Calculated properties

We ran r2SCAN+D3(BJ) on cubic ZrCaF₆ and found that its mean atomic volume is 19.3 Å^3/atom.